| crystal | case | method | remark | E_q − ½(E_(q−1) + E_(q+1)) (> 0: charge state q never stable) [eV] |
|---|---|---|---|---|
| low-density amorphous structure of InGaZnO₄ at 5.53 grams per cubic centimetre | O vacancy (charge +1; the missing O was bonded to 2 Ga and 3 Zn; nearest metals Ga at 1.6 Å, Zn at 2.3 Å, Zn at 2.4 Å, Ga at 2.4 Å and Zn at 2.4 Å) | hybrid DFT (HSE06) | not checked against measurements; a learned potential made the glass | 0.62 |
| amorphous In-Ga-Zn oxide (In:Ga:Zn = 2:1:3) | O vacancy (charge +1; the missing O was bonded to 2 In and 2 Zn; nearest metals Zn at 2.0 Å, In at 2.0 Å, In at 2.4 Å, Zn at 2.8 Å and In at 3.4 Å) | hybrid DFT (HSE06) | not checked against measurements; a learned potential made the glass; it may ionize in a larger cell | 0.46 |
| amorphous ternary oxide containing indium and gallium in a mole ratio of 1 to 5 | O vacancy (charge +1; the missing O was bonded to 1 In and 2 Ga; nearest metals Ga at 1.6 Å, Ga at 1.7 Å, In at 2.6 Å, Ga at 3.3 Å and In at 3.7 Å) | hybrid DFT (HSE06) | not checked against measurements; a learned potential made the glass | 1.36 |
| amorphous Ga2O3 | O vacancy (charge +1; the missing O was bonded to 3 Ga; nearest metals Ga at 1.7 Å, Ga at 2.1 Å, Ga at 2.4 Å, Ga at 2.6 Å and Ga at 3.3 Å) | hybrid DFT (HSE06) | not checked against measurements; a learned potential made the glass | 0.37 |